{"formula": "Sn3S5", "sg": "C2/m", "xc": "r²SCAN+rVV10", "net moment [μB per atom]": 0.00}
{"formula": "Au₃Ga₅Al", "sg": "P3m1, trigonal", "xc": "r²SCAN", "net moment [μB per atom]": 0.00}